Simulation summary

* monoclinic Cs2Cu2Cd2Se3S (Cm), +1.5% uniaxial strain along [100]: M06-SX calculated direct gap Eg,dir 3.428 eV
* trigonal SnTaVS6 (P312): TM density of states within about 0.4 eV of the Fermi energy 0.461 states/eV per atom, spin polarization around the Fermi energy 54.68 %, maximum site-projected spin moment 1.325 μ_B
* rhombohedral ScInB2O6 (R-3): evGW0@r2SCAN calculated direct gap Eg,dir 7.036 eV
* monoclinic Cu3Ag3Sn2In2 (Pm): PET-OMat-S (machine-learned potential) volume per atom 19.3 Å^3/atom
* triclinic Pd2Cu13 (P-1): GFN1-xTB (tight binding) volume per atom 13.9 Å^3/atom
* LuMn2Sn2 (I4/mmm): MS-PBEl (remark: not the ground state) net magnetization 0.98 μB per atom
* hexagonal Sb3S4 (P6_3/m): DFT (r2SCAN) calculated energy band gap 0.00 eV
* Ru2N (I41/amd): r2SCAN+rVV10 E_form 0.43 eV atom⁻¹